[DFT (r2SCAN)] Na₂ScMnSe₄ (P2/m, monoclinic): volume = 22.2 Å³ per atom
[DFT (PBEsol)] Hf₂NbIrO₈ (Cmm2, orthorhombic) (remark: doubtful): mean electron effective mass = 0.64 electron masses